In experiments on As2 Ga2 Sr1 (P2/m), the density is 5.175 g/cm³ (monoclinic, 200 K, X-ray density). When As2 Ga2 Sr1 in P2/m is calculated with r²SCAN+rVV10, the volumetric mass density is 5.20 g/cm³, the energy above the convex hull of competing phases is -23 meV/atom and the cohesive energy is 3.62 eV/atom.
We ran r2SCAN on erbium hafnate pyrochlore and found that its average volume per atom is 12.7 Å³/atom.
Experimentally, CaZrO3 (perovskite type, Pnma) has a density of 4.621 g/cm³ (X-ray cell volume). When CaZrO3 (calcium zirconate) in R3c is calculated with r2SCAN, the volumetric mass density is 4.49 g/cm³, the energy above the convex hull of competing phases is 12 meV/atom and the cohesive energy is 6.84 eV/atom.
We ran r²SCAN+rVV10 on Mn1 S4 Zn3 in P3m1 and found that its shear modulus G is 29 GPa and its Young's modulus is 77 GPa.